Simulation summary

With r²SCAN, we obtain for BaZnGa3 in I4mm a ΔE$_f$ of -0.4 eV/atom.

Calculations on SrPdGe in #109 with r²SCAN yield a ΔE$_f$ of -0.8 eV/atom.

With r2SCAN+rVV10, we obtain for C10H6ClNO in P21/c a ΔE$_f$ of -0.1 eV/atom.

Calculations on SrCaAgSi$_3$ in #69 with r²SCAN yield a ΔE$_f$ of -0.5 eV/atom.

Calculations on Sr$_2$Ru$_2$Si$_2$C in #12 with r²SCAN yield a ΔE$_f$ of -0.6 eV/atom.

With r²SCAN, we obtain for Ca3AgIn3Sn2 in P-62m a ΔE$_f$ of -0.6 eV/atom.

With r²SCAN, we obtain for YbIrSb in #62 a ΔE$_f$ of -0.9 eV/atom.

Calculations on Ti$_3$Nb$_2$Zn$_3$ in #71 with r²SCAN yield a ΔE$_f$ of -0.1 eV/atom.

Calculations on AcP$_2$ in #9 with r2SCAN+rVV10 yield a ΔE$_f$ of -1.2 eV/atom.

With r²SCAN, we obtain for La$_5$Rh$_3$In$_2$ in #199 a ΔE$_f$ of -0.7 eV/atom.

Calculations on YScIrPd in #216 with r²SCAN yield a ΔE$_f$ of -0.9 eV/atom.

Calculations on Pt$_5$GaSb in #123 with r²SCAN yield a ΔE$_f$ of -0.4 eV/atom.